Simulation summary

Formula; Symmetry; Method; Cell volume per atom [Å3/atom]
In3Na4NiO8; R-3m, no. 166; r²SCAN+U; 11.8
CaLaPdAu; F-43m; DFT-r2SCAN; 24.2
Cs2CmCl8; C2/m, no. 12; r²SCAN+rVV10; 33.6
AcK3Pr2Se6; C2/m, no. 12; r²SCAN+rVV10; 32.0
F12MgRb2Zn3; R-3m, no. 166; DFT-r2SCAN; 14.8
Tl2AgMnBr5; Cmc21; r²SCAN+U+rVV10; 29.1
Ba2CaAg2S4; C2/m; r²SCAN+rVV10; 24.2
Ag5Au4Zn2; P2/m; DFT-r2SCAN; 17.1